Relaxed structures from a DFT study of Bi at the Σ7 (111) twist grain boundary in fcc Cu

They can include metastable forms and reference structures, such as a clean host or a free molecule. Learned potentials proposed many of the starting structures, and made any amorphous part.

A periodic cell (BiCu272), relaxed in r2SCAN with the first 42 atoms held:
273
Lattice="10.0342 5.7932 0 -10.0342 5.7932 0 0.9193 1.8469 27.0566" pbc="T T T"
Cu -2.649 2.04 0.041
Cu -4.966 2.892 0.038
Cu 1.723 2.892 0.038
Cu -0.711 3.716 0.015
Cu 5.978 3.716 0.015
Cu -7.898 6.226 0.034
Cu -1.209 6.226 0.034
Cu 5.481 6.226 0.034
Cu -5.994 7.833 0.041
Cu 0.696 7.833 0.041
Cu -1.621 8.685 0.038
Cu 2.634 9.509 0.015
Cu -0.296 1.278 0.087
Cu -3.052 4.601 0.088
Cu 3.637 4.601 0.088
Cu -5.489 5.315 0.107
Cu 1.201 5.315 0.107
Cu 7.89 5.315 0.107
Cu -3.64 7.071 0.087
Cu 3.049 7.071 0.087
Cu 0.293 10.394 0.088
Cu 1.228 2.668 24.914
Cu -2.705 5.989 24.91
Cu 3.984 5.988 24.91
Cu -4.551 7.746 24.891
Cu 2.138 7.746 24.891
Cu 8.828 7.746 24.891
Cu -2.117 8.461 24.914
Cu 4.572 8.461 24.914
Cu 0.64 11.782 24.91
Cu 3.565 3.552 24.982
Cu -0.69 4.374 24.962
Cu -5.063 5.232 24.956
Cu 1.626 5.232 24.956
Cu -6.964 6.836 24.963
Cu -0.274 6.836 24.963
Cu 6.415 6.836 24.963
Cu 0.22 9.345 24.982
Cu 6.91 9.345 24.982
Cu -4.034 10.167 24.962
Cu 2.655 10.167 24.962
Cu -1.718 11.024 24.956
Cu 2.643 1.792 2.114
Cu 0.261 2.638 2.103
Cu -2.129 3.443 2.102
Cu 4.562 3.44 2.103
Cu -4.512 4.273 2.129
Cu 2.179 4.271 2.127
Cu -6.932 5.105 2.111
Cu -0.242 5.103 2.11
Cu 6.449 5.103 2.111
Cu -9.307 5.949 2.123
Cu -2.617 5.949 2.127
Cu 4.074 5.949 2.123
Cu -5.012 6.756 2.13
Cu 1.676 6.756 2.127
Cu 8.366 6.757 2.127
Cu -0.704 7.585 2.115
Cu 5.987 7.587 2.112
Cu -3.085 8.431 2.108
Cu 3.604 8.432 2.104
Cu 1.214 9.234 2.101
Cu -1.168 10.064 2.129
Cu 1.219 1.527 4.17
Cu -1.167 2.354 4.165
Cu -3.556 3.178 4.171
Cu 3.136 3.173 4.173
Cu -5.951 4.011 4.171
Cu 0.742 4.008 4.169
Cu -1.652 4.834 4.173
Cu 5.038 4.831 4.17
Cu -4.039 5.662 4.184
Cu 2.653 5.66 4.175
Cu 9.338 5.661 4.177
Cu -6.43 6.487 4.179
Cu 0.258 6.485 4.175
Cu 6.948 6.489 4.172
Cu -2.127 7.32 4.178
Cu 4.563 7.323 4.168
Cu -4.512 8.145 4.176
Cu 2.174 8.145 4.166
Cu -0.214 8.966 4.173
Cu -2.606 9.801 4.177
Cu 1.689 10.625 4.168
Cu -0.207 1.253 6.22
Cu -2.59 2.084 6.222
Cu 1.706 2.9 6.226
Cu -0.682 3.737 6.227
Cu -3.075 4.563 6.236
Cu 3.615 4.558 6.229
Cu -5.465 5.389 6.241
Cu 1.227 5.387 6.229
Cu 7.909 5.391 6.233
Cu -7.855 6.212 6.228
Cu -1.165 6.217 6.237
Cu 5.525 6.219 6.223
Cu -3.554 7.045 6.24
Cu 3.137 7.046 6.221
Cu -5.939 7.87 6.239
Cu 0.745 7.869 6.228
Cu -1.645 8.699 6.237
Cu 5.048 8.704 6.224
Cu -4.034 9.529 6.239
Cu 2.654 9.528 6.225
Cu 0.261 10.354 6.226
Cu 0.277 2.635 8.28
Cu -2.1 3.472 8.289
Cu 4.571 3.461 8.305
Cu -4.499 4.286 8.297
Cu 2.186 4.267 8.275
Cu -6.89 5.114 8.293
Cu -0.191 5.123 8.292
Cu 6.484 5.125 8.298
Cu -2.588 5.947 8.297
Cu 4.102 5.943 8.274
Cu -4.977 6.77 8.307
Cu 1.711 6.774 8.28
Cu 8.409 6.78 8.28
Cu -7.365 7.586 8.292
Cu -0.682 7.602 8.297
Cu 6.033 7.609 8.265
Cu -3.078 8.433 8.302
Cu 3.619 8.434 8.276
Cu 1.213 9.266 8.275
Cu -1.171 10.084 8.292
Cu 0.749 11.74 8.275
Cu 1.225 1.536 10.33
Cu -1.607 4.859 10.35
Cu 2.655 5.606 10.281
Cu 7.016 6.507 10.342
Cu -2.122 7.342 10.35
Cu 4.649 7.342 10.272
Cu 2.153 8.213 10.296
Cu 1.712 10.661 10.334
Cu -0.675 11.459 10.333
Cu -1.147 2.374 10.351
Cu -3.508 3.192 10.353
Cu 3.136 3.151 10.369
Cu 0.75 4.006 10.351
Cu 5.063 4.839 10.364
Cu -4.01 5.657 10.358
Cu -6.393 6.489 10.369
Cu 0.287 6.512 10.36
Cu -4.513 8.158 10.377
Cu -0.224 8.99 10.363
Cu -2.601 9.818 10.368
Cu 4.11 9.819 10.361
Cu 1.651 2.91 12.439
Cu 3.69 4.398 12.449
Cu -2.963 4.575 12.41
Cu 5.717 6.229 12.393
Cu -7.847 6.323 12.386
Cu -1.167 6.291 12.388
Cu -3.576 7.012 12.387
Cu 9.801 7.013 12.368
Cu 5.158 8.828 12.431
Cu 0.334 10.367 12.393
Cu -0.681 3.73 12.451
Cu 1.138 5.31 12.461
Cu -5.416 5.398 12.47
Cu 7.995 5.35 12.455
Bi 3.154 7.025 12.513
Cu -5.923 7.838 12.48
Cu 0.638 7.938 12.483
Cu 7.479 7.891 12.467
Cu -1.697 8.715 12.453
Cu -3.996 9.529 12.457
Cu 2.667 9.709 12.458
Cu 0.223 1.597 14.647
Cu 2.596 2.361 14.59
Cu -1.772 3.219 14.594
Cu 0.654 4.032 14.586
Cu -3.708 4.905 14.629
Cu -1.283 5.636 14.647
Cu -5.543 6.561 14.614
Cu 7.824 6.551 14.584
Cu 5.937 8.14 14.623
Cu -0.762 8.158 14.614
Cu -5.111 9.026 14.589
Cu 1.575 9.033 14.616
Cu 4.007 9.844 14.589
Cu -2.686 9.85 14.572
Cu -0.354 10.707 14.63
Cu 2.076 11.441 14.644
Cu 2.983 4.888 14.709
Cu 5.411 5.652 14.689
Cu 1.094 6.539 14.654
Cu -3.122 7.399 14.658
Cu 3.567 7.409 14.952
Cu -0.308 2.96 16.677
Cu 2.075 3.759 16.698
Cu -2.229 4.598 16.69
Cu 4.472 4.606 16.719
Cu 0.179 5.419 16.694
Cu 6.899 5.433 16.684
Cu -6.498 5.453 16.682
Cu -4.116 6.272 16.688
Cu 9.264 6.274 16.683
Cu -8.409 7.092 16.687
Cu -1.717 7.082 16.694
Cu -6.025 7.929 16.682
Cu 0.667 7.922 16.699
Cu 7.362 7.914 16.69
Cu -3.642 8.765 16.673
Cu -1.252 9.565 16.672
Cu 5.423 9.558 16.677
Cu 1.121 10.414 16.7
Cu 2.546 6.247 16.785
Cu 5.011 7.076 16.794
Cu 3.025 8.809 16.772
Cu -5.064 5.172 18.746
Cu -4.585 7.659 18.743
Cu -2.195 8.48 18.742
Cu -1.708 10.96 18.749
Cu 1.138 2.685 18.754
Cu -3.161 3.508 18.752
Cu 3.53 3.514 18.762
Cu -0.774 4.338 18.753
Cu 5.931 4.346 18.753
Cu 1.615 5.158 18.784
Cu -2.677 5.996 18.75
Cu 4.015 5.992 18.801
Cu -6.975 6.835 18.752
Cu -0.283 6.82 18.756
Cu 6.424 6.818 18.785
Cu 2.099 7.66 18.791
Cu 8.795 7.652 18.752
Cu 4.491 8.486 18.786
Cu 0.193 9.308 18.755
Cu 2.576 10.16 18.78
Cu 0.669 11.799 18.756
Cu -1.717 3.243 20.816
Cu 0.673 4.075 20.824
Cu -3.623 4.903 20.816
Cu 3.065 4.899 20.838
Cu -1.238 5.726 20.815
Cu 5.46 5.724 20.833
Cu -5.538 6.565 20.809
Cu 1.147 6.56 20.83
Cu 7.849 6.558 20.824
Cu -3.146 7.387 20.804
Cu 3.543 7.388 20.835
Cu 10.232 7.387 20.814
Cu -7.453 8.218 20.821
Cu -0.759 8.214 20.816
Cu 5.932 8.214 20.832
Cu -5.057 9.04 20.815
Cu 1.631 9.045 20.832
Cu -2.66 9.872 20.811
Cu 4.026 9.879 20.826
Cu -0.273 10.697 20.82
Cu 2.109 11.53 20.825
Cu -0.258 2.989 22.867
Cu 2.124 3.82 22.896
Cu -2.175 4.622 22.886
Cu 4.517 4.621 22.893
Cu 0.204 5.468 22.884
Cu 6.901 5.466 22.883
Cu -4.1 6.299 22.863
Cu 2.587 6.297 22.876
Cu -8.395 7.11 22.874
Cu -1.706 7.107 22.868
Cu 4.986 7.105 22.879
Cu 7.362 7.949 22.889
Cu -6.018 7.952 22.883
Cu 0.67 7.952 22.89
Cu -3.599 8.783 22.862
Cu 3.09 8.786 22.873
Cu -1.217 9.613 22.889
Cu 5.472 9.615 22.894
Cu 1.173 10.419 22.893
Cu 3.553 11.266 22.881
Cu -0.753 12.09 22.87

A periodic cell (BiCu272), relaxed in r2SCAN with the first 42 atoms held:
273
Lattice="10.0342 5.7932 0 -10.0342 5.7932 0 0.9193 1.8469 27.0566" pbc="T T T"
Cu -2.649 2.04 0.041
Cu -4.966 2.892 0.038
Cu 1.723 2.892 0.038
Cu -0.711 3.716 0.015
Cu 5.978 3.716 0.015
Cu -7.898 6.226 0.034
Cu -1.209 6.226 0.034
Cu 5.481 6.226 0.034
Cu -5.994 7.833 0.041
Cu 0.696 7.833 0.041
Cu -1.621 8.685 0.038
Cu 2.634 9.509 0.015
Cu -0.296 1.278 0.087
Cu -3.052 4.601 0.088
Cu 3.637 4.601 0.088
Cu -5.489 5.315 0.107
Cu 1.201 5.315 0.107
Cu 7.89 5.315 0.107
Cu -3.64 7.071 0.087
Cu 3.049 7.071 0.087
Cu 0.293 10.394 0.088
Cu 1.228 2.668 24.914
Cu -2.705 5.989 24.91
Cu 3.984 5.988 24.91
Cu -4.551 7.746 24.891
Cu 2.138 7.746 24.891
Cu 8.828 7.746 24.891
Cu -2.117 8.461 24.914
Cu 4.572 8.461 24.914
Cu 0.64 11.782 24.91
Cu 3.565 3.552 24.982
Cu -0.69 4.374 24.962
Cu -5.063 5.232 24.956
Cu 1.626 5.232 24.956
Cu -6.964 6.836 24.963
Cu -0.274 6.836 24.963
Cu 6.415 6.836 24.963
Cu 0.22 9.345 24.982
Cu 6.91 9.345 24.982
Cu -4.034 10.167 24.962
Cu 2.655 10.167 24.962
Cu -1.718 11.024 24.956
Cu 2.643 1.791 2.115
Cu 0.262 2.638 2.104
Cu -2.127 3.443 2.103
Cu 4.562 3.44 2.103
Cu -4.511 4.273 2.129
Cu 2.18 4.27 2.127
Cu -6.931 5.104 2.11
Cu -0.241 5.104 2.111
Cu 6.45 5.104 2.111
Cu -9.307 5.949 2.123
Cu -2.616 5.949 2.128
Cu 4.075 5.948 2.122
Cu -5.012 6.756 2.131
Cu 1.677 6.756 2.125
Cu 8.367 6.758 2.127
Cu -0.703 7.586 2.116
Cu 5.989 7.588 2.112
Cu -3.084 8.431 2.109
Cu 3.606 8.433 2.102
Cu 1.214 9.235 2.101
Cu -1.168 10.065 2.13
Cu 1.218 1.525 4.171
Cu -1.165 2.354 4.168
Cu -3.552 3.178 4.171
Cu 3.136 3.17 4.172
Cu -5.95 4.01 4.169
Cu 0.742 4.007 4.169
Cu -1.65 4.834 4.175
Cu 5.039 4.83 4.167
Cu -4.037 5.662 4.185
Cu 2.653 5.659 4.171
Cu 9.338 5.663 4.178
Cu -6.431 6.485 4.18
Cu 0.258 6.486 4.174
Cu 6.951 6.489 4.171
Cu -2.127 7.321 4.18
Cu 4.565 7.323 4.164
Cu -4.512 8.143 4.177
Cu 2.175 8.146 4.162
Cu -0.214 8.969 4.174
Cu -2.605 9.802 4.179
Cu 1.689 10.626 4.167
Cu -0.208 1.253 6.231
Cu -2.587 2.083 6.226
Cu 1.704 2.897 6.225
Cu -0.681 3.737 6.234
Cu -3.071 4.563 6.238
Cu 3.615 4.554 6.221
Cu -5.464 5.388 6.24
Cu 1.226 5.387 6.224
Cu 7.913 5.393 6.238
Cu -7.857 6.213 6.233
Cu -1.163 6.218 6.239
Cu 5.529 6.218 6.216
Cu -3.552 7.045 6.242
Cu 3.138 7.046 6.21
Cu -5.94 7.867 6.241
Cu 0.744 7.873 6.224
Cu -1.644 8.701 6.242
Cu 5.053 8.704 6.218
Cu -4.033 9.528 6.239
Cu 2.654 9.532 6.217
Cu 0.261 10.359 6.228
Cu 4.103 5.941 8.25
Cu 0.276 2.631 8.293
Cu -2.102 3.469 8.297
Cu 4.572 3.458 8.301
Cu -4.498 4.284 8.293
Cu 2.183 4.264 8.265
Cu -6.892 5.117 8.292
Cu -0.191 5.122 8.299
Cu 6.489 5.122 8.293
Cu -2.586 5.946 8.298
Cu -4.976 6.77 8.306
Cu 1.71 6.774 8.262
Cu 8.407 6.778 8.295
Cu -7.368 7.588 8.299
Cu -0.676 7.6 8.302
Cu 6.03 7.604 8.263
Cu -3.074 8.429 8.305
Cu 3.619 8.437 8.252
Cu 1.215 9.271 8.269
Cu -1.166 10.083 8.3
Cu 0.748 11.742 8.292
Cu 5.066 4.851 10.338
Cu 2.664 5.612 10.254
Cu 4.614 7.344 10.255
Cu 2.162 8.203 10.274
Cu 4.102 9.814 10.341
Cu 1.713 10.658 10.344
Cu 1.232 1.537 10.358
Cu -1.146 2.371 10.37
Cu -3.518 3.185 10.353
Cu 3.144 3.162 10.368
Cu 0.76 4.007 10.357
Cu -1.607 4.857 10.359
Cu -4.008 5.654 10.355
Cu -6.389 6.497 10.369
Cu 0.315 6.505 10.366
Cu 7.003 6.506 10.35
Cu -2.107 7.331 10.354
Cu -4.502 8.162 10.378
Cu -0.209 8.981 10.368
Cu -2.594 9.815 10.368
Cu -0.676 11.454 10.36
Cu 3.108 7.013 12.089
Cu 5.567 6.286 12.335
Cu -0.645 3.759 12.442
Cu -2.977 4.545 12.417
Cu 3.694 4.551 12.384
Cu -5.418 5.384 12.441
Cu 1.279 5.359 12.437
Cu -7.818 6.283 12.4
Cu -1.115 6.287 12.4
Cu -3.567 7.011 12.386
Cu 9.812 7.006 12.397
Cu -1.671 8.717 12.43
Cu 5.068 8.752 12.374
Cu 2.681 9.574 12.408
Cu 0.343 10.338 12.411
Cu 1.687 2.924 12.455
Cu 7.947 5.372 12.466
Cu -5.93 7.888 12.47
Cu 0.762 7.884 12.455
Cu 7.467 7.88 12.464
Cu -4.005 9.562 12.457
Bi 3.543 7.36 14.529
Cu 2.585 2.315 14.605
Cu -1.727 3.236 14.587
Cu 0.634 4.026 14.577
Cu 2.948 4.741 14.648
Cu -3.697 4.942 14.635
Cu 5.542 5.558 14.623
Cu 0.983 6.488 14.601
Cu -5.536 6.581 14.59
Cu 7.852 6.571 14.601
Cu -0.78 8.152 14.591
Cu 6.049 8.232 14.587
Cu -5.101 8.997 14.583
Cu 1.466 9.114 14.571
Cu -2.645 9.814 14.566
Cu 4.005 9.978 14.569
Cu -0.373 10.742 14.635
Cu 0.218 1.606 14.676
Cu -1.323 5.639 14.654
Cu -3.128 7.401 14.66
Cu 2.046 11.473 14.672
Cu -0.312 2.962 16.697
Cu 2.064 3.75 16.706
Cu -2.235 4.598 16.699
Cu 4.478 4.603 16.692
Cu 0.162 5.414 16.696
Cu 6.913 5.431 16.685
Cu -6.501 5.469 16.69
Cu -4.122 6.287 16.692
Cu 9.268 6.277 16.708
Cu -8.417 7.095 16.72
Cu -1.724 7.085 16.694
Cu -6.028 7.935 16.684
Cu 0.656 7.916 16.682
Cu 7.366 7.921 16.695
Cu -3.638 8.771 16.672
Cu -1.243 9.562 16.671
Cu 5.429 9.582 16.682
Cu 1.119 10.414 16.712
Cu 2.527 6.217 16.772
Cu 5.026 7.076 16.768
Cu 3.023 8.814 16.751
Cu 5.925 4.348 18.748
Cu -4.589 7.664 18.745
Cu -2.198 8.483 18.743
Cu 1.134 2.687 18.771
Cu -3.164 3.509 18.759
Cu 3.528 3.521 18.757
Cu -0.78 4.338 18.762
Cu -5.064 5.177 18.752
Cu 1.607 5.159 18.784
Cu -2.68 5.998 18.753
Cu 4.012 5.995 18.778
Cu -6.974 6.84 18.762
Cu -0.288 6.823 18.754
Cu 6.421 6.817 18.778
Cu 2.098 7.658 18.77
Cu 8.791 7.652 18.765
Cu 4.49 8.486 18.769
Cu 0.193 9.304 18.756
Cu 2.579 10.158 18.774
Cu -1.708 10.957 18.756
Cu 0.669 11.796 18.773
Cu -1.718 3.243 20.824
Cu 0.672 4.079 20.828
Cu -3.622 4.903 20.818
Cu 3.065 4.904 20.832
Cu -1.238 5.728 20.818
Cu 5.454 5.725 20.827
Cu -5.537 6.565 20.815
Cu 1.148 6.565 20.825
Cu 7.844 6.557 20.825
Cu -3.147 7.389 20.806
Cu 3.543 7.388 20.826
Cu 10.231 7.387 20.825
Cu -7.452 8.221 20.826
Cu -0.761 8.216 20.817
Cu 5.929 8.213 20.829
Cu -5.059 9.042 20.814
Cu 1.633 9.043 20.826
Cu -2.665 9.872 20.812
Cu 4.028 9.876 20.822
Cu -0.274 10.695 20.826
Cu 2.112 11.528 20.827
Cu -0.258 2.991 22.87
Cu 2.124 3.821 22.896
Cu -2.174 4.624 22.888
Cu 4.515 4.622 22.891
Cu 0.205 5.471 22.884
Cu 6.897 5.467 22.883
Cu -4.1 6.299 22.865
Cu 2.587 6.299 22.873
Cu -8.394 7.109 22.875
Cu -1.706 7.108 22.869
Cu 4.985 7.106 22.877
Cu 7.361 7.95 22.889
Cu -6.018 7.952 22.885
Cu 0.669 7.954 22.888
Cu -3.601 8.784 22.863
Cu 3.09 8.786 22.87
Cu -1.22 9.614 22.89
Cu 5.473 9.614 22.894
Cu 1.173 10.418 22.893
Cu 3.555 11.264 22.882
Cu -0.756 12.09 22.872

A periodic cell (BiCu272), relaxed in r2SCAN with the first 42 atoms held:
273
Lattice="10.0342 5.7932 0 -10.0342 5.7932 0 0.9193 1.8469 27.0566" pbc="T T T"
Cu -2.649 2.04 0.041
Cu -4.966 2.892 0.038
Cu 1.723 2.892 0.038
Cu -0.711 3.716 0.015
Cu 5.978 3.716 0.015
Cu -7.898 6.226 0.034
Cu -1.209 6.226 0.034
Cu 5.481 6.226 0.034
Cu -5.994 7.833 0.041
Cu 0.696 7.833 0.041
Cu -1.621 8.685 0.038
Cu 2.634 9.509 0.015
Cu -0.296 1.278 0.087
Cu -3.052 4.601 0.088
Cu 3.637 4.601 0.088
Cu -5.489 5.315 0.107
Cu 1.201 5.315 0.107
Cu 7.89 5.315 0.107
Cu -3.64 7.071 0.087
Cu 3.049 7.071 0.087
Cu 0.293 10.394 0.088
Cu 1.228 2.668 24.914
Cu -2.705 5.989 24.91
Cu 3.984 5.988 24.91
Cu -4.551 7.746 24.891
Cu 2.138 7.746 24.891
Cu 8.828 7.746 24.891
Cu -2.117 8.461 24.914
Cu 4.572 8.461 24.914
Cu 0.64 11.782 24.91
Cu 3.565 3.552 24.982
Cu -0.69 4.374 24.962
Cu -5.063 5.232 24.956
Cu 1.626 5.232 24.956
Cu -6.964 6.836 24.963
Cu -0.274 6.836 24.963
Cu 6.415 6.836 24.963
Cu 0.22 9.345 24.982
Cu 6.91 9.345 24.982
Cu -4.034 10.167 24.962
Cu 2.655 10.167 24.962
Cu -1.718 11.024 24.956
Cu 2.624 1.794 2.115
Cu 0.241 2.639 2.106
Cu -2.149 3.441 2.102
Cu 4.542 3.442 2.107
Cu -4.531 4.272 2.129
Cu 2.159 4.271 2.133
Cu -6.948 5.105 2.108
Cu -0.259 5.102 2.11
Cu 6.429 5.103 2.109
Cu -2.634 5.948 2.123
Cu 4.054 5.949 2.129
Cu -9.325 5.95 2.122
Cu -5.029 6.758 2.127
Cu 1.659 6.755 2.129
Cu 8.346 6.756 2.125
Cu -0.72 7.584 2.113
Cu 5.966 7.586 2.115
Cu -3.103 8.431 2.106
Cu 3.586 8.431 2.107
Cu 1.198 9.233 2.101
Cu -1.185 10.064 2.127
Cu 1.182 1.53 4.17
Cu -1.209 2.351 4.166
Cu -3.596 3.176 4.173
Cu 3.098 3.175 4.18
Cu -5.986 4.01 4.17
Cu 0.703 4.007 4.177
Cu -1.69 4.828 4.167
Cu 5 4.831 4.176
Cu -4.072 5.662 4.178
Cu 2.615 5.66 4.187
Cu 9.302 5.662 4.17
Cu -6.464 6.489 4.173
Cu 0.223 6.481 4.174
Cu 6.907 6.486 4.172
Cu -2.163 7.318 4.17
Cu 4.524 7.322 4.178
Cu -4.549 8.145 4.175
Cu 2.14 8.142 4.169
Cu -0.247 8.964 4.166
Cu -2.643 9.801 4.169
Cu 1.657 10.626 4.161
Cu -0.266 1.255 6.217
Cu 1.649 2.905 6.238
Cu -0.744 3.73 6.231
Cu -3.131 4.559 6.231
Cu 3.559 4.559 6.243
Cu -5.511 5.393 6.228
Cu 1.171 5.385 6.243
Cu 7.856 5.39 6.221
Cu -7.905 6.219 6.218
Cu -1.221 6.205 6.225
Cu 5.467 6.217 6.236
Cu -3.603 7.045 6.236
Cu 3.08 7.045 6.241
Cu -5.992 7.872 6.24
Cu 0.693 7.864 6.224
Cu 7.375 7.874 6.226
Cu -1.697 8.694 6.22
Cu 4.989 8.703 6.237
Cu -4.085 9.528 6.237
Cu 2.605 9.528 6.221
Cu 0.214 10.352 6.21
Cu 0.682 11.742 8.248
Cu 0.198 2.633 8.29
Cu -2.194 3.463 8.294
Cu 4.506 3.463 8.306
Cu -4.571 4.289 8.295
Cu 2.117 4.281 8.305
Cu -6.941 5.124 8.264
Cu -0.272 5.106 8.297
Cu 6.419 5.121 8.294
Cu -2.664 5.935 8.292
Cu 4.024 5.945 8.298
Cu -5.041 6.777 8.302
Cu 1.637 6.771 8.304
Cu 8.316 6.785 8.266
Cu -7.436 7.595 8.296
Cu -0.758 7.573 8.267
Cu 5.927 7.602 8.296
Cu -3.14 8.427 8.295
Cu 3.54 8.433 8.3
Cu 1.158 9.249 8.261
Cu -1.235 10.075 8.256
Cu 1.141 1.535 10.329
Cu -1.257 2.383 10.349
Cu -2.211 7.314 10.345
Cu -0.309 8.921 10.272
Cu -2.667 9.806 10.347
Cu 1.679 10.653 10.253
Cu -0.786 11.478 10.261
Cu -3.64 3.183 10.369
Cu 3.06 3.172 10.375
Cu 0.676 4.006 10.365
Cu -1.706 4.843 10.359
Cu 4.985 4.853 10.353
Cu -4.102 5.661 10.362
Cu 2.586 5.662 10.357
Cu -6.467 6.503 10.364
Cu 0.204 6.484 10.364
Cu 6.881 6.517 10.352
Cu 4.473 7.337 10.357
Cu -4.585 8.164 10.375
Cu 2.089 8.172 10.37
Cu 4.029 9.815 10.357
Cu 0.242 10.314 12.094
Cu 9.687 7.035 12.332
Cu -3.101 4.541 12.401
Cu 3.585 4.533 12.39
Cu 1.163 5.365 12.431
Cu 7.795 5.389 12.388
Cu -7.948 6.275 12.358
Cu -1.247 6.281 12.399
Cu 5.426 6.294 12.398
Cu -3.683 7.014 12.411
Cu 2.996 7.021 12.412
Cu -1.76 8.69 12.424
Cu 4.929 8.71 12.45
Cu -4.096 9.56 12.432
Cu 2.606 9.578 12.426
Cu 1.59 2.903 12.455
Cu -0.736 3.768 12.456
Cu -5.535 5.375 12.463
Cu -6.02 7.873 12.475
Cu 0.673 7.879 12.457
Cu 7.355 7.897 12.46
Bi -0.217 10.698 14.528
Cu 0.319 1.742 14.598
Cu 2.672 2.397 14.59
Cu -1.72 3.226 14.601
Cu 0.74 4.094 14.565
Cu 1.247 6.53 14.576
Cu -5.413 6.577 14.594
Cu 7.8 6.616 14.585
Cu 3.694 7.358 14.64
Cu -0.703 8.009 14.584
Cu 5.984 8.194 14.596
Cu 1.783 8.898 14.612
Cu -5.064 9.009 14.589
Cu -2.73 9.787 14.562
Cu 4.107 9.831 14.578
Cu -3.611 4.913 14.672
Cu 3.085 4.916 14.655
Cu -1.194 5.606 14.659
Cu 5.49 5.639 14.659
Cu -3.043 7.359 14.658
Cu 2.34 11.494 14.663
Cu -0.238 2.997 16.676
Cu 2.148 3.782 16.671
Cu -2.15 4.608 16.716
Cu 4.538 4.597 16.698
Cu -6.39 5.431 16.709
Cu 6.948 5.427 16.689
Cu 0.265 5.451 16.678
Cu -4.048 6.272 16.714
Cu 2.648 6.281 16.689
Cu -8.344 7.1 16.687
Cu -1.663 7.071 16.714
Cu 5.053 7.08 16.699
Cu -5.973 7.914 16.681
Cu 0.735 7.914 16.687
Cu 7.412 7.932 16.696
Cu -3.599 8.743 16.685
Cu 3.15 8.748 16.694
Cu 5.513 9.564 16.696
Cu 9.318 6.333 16.763
Cu -1.22 9.521 16.752
Cu 1.275 10.39 16.779
Cu 1.195 2.692 18.744
Cu 3.58 3.511 18.749
Cu 1.68 5.175 18.744
Cu -3.1 3.517 18.771
Cu -0.708 4.358 18.756
Cu -5 5.166 18.772
Cu -2.626 5.997 18.774
Cu 4.069 5.997 18.753
Cu -6.927 6.82 18.754
Cu -0.234 6.831 18.757
Cu 6.465 6.823 18.759
Cu -4.548 7.652 18.758
Cu 2.158 7.658 18.752
Cu 8.844 7.677 18.772
Cu -2.163 8.473 18.773
Cu 4.556 8.474 18.76
Cu 0.243 9.304 18.777
Cu -4.058 10.135 18.753
Cu 2.657 10.129 18.786
Cu -1.665 10.966 18.77
Cu 0.727 11.795 18.778
Cu -1.673 3.254 20.827
Cu 0.719 4.081 20.812
Cu -3.583 4.903 20.835
Cu 3.104 4.904 20.816
Cu -1.198 5.731 20.823
Cu 5.492 5.728 20.817
Cu -5.506 6.559 20.819
Cu 1.188 6.562 20.812
Cu 7.88 6.564 20.823
Cu -3.117 7.387 20.82
Cu 3.58 7.385 20.812
Cu 10.272 7.389 20.818
Cu -7.415 8.214 20.814
Cu -0.727 8.215 20.829
Cu 5.97 8.214 20.826
Cu -5.024 9.041 20.817
Cu 1.668 9.037 20.829
Cu -2.629 9.875 20.823
Cu 4.069 9.868 20.829
Cu -0.239 10.697 20.836
Cu 2.148 11.518 20.829
Cu -0.234 2.992 22.868
Cu 2.146 3.821 22.889
Cu -2.152 4.625 22.894
Cu 4.535 4.625 22.888
Cu 0.228 5.469 22.879
Cu 6.915 5.471 22.882
Cu -4.084 6.299 22.87
Cu 2.607 6.298 22.865
Cu -8.374 7.108 22.873
Cu -1.689 7.107 22.875
Cu 5.003 7.107 22.871
Cu 0.689 7.949 22.887
Cu -6.001 7.952 22.883
Cu 7.381 7.953 22.889
Cu -3.583 8.785 22.868
Cu 3.109 8.782 22.87
Cu -1.2 9.613 22.897
Cu 5.492 9.613 22.898
Cu 1.192 10.415 22.896
Cu 3.572 11.261 22.884
Cu -0.736 12.093 22.872
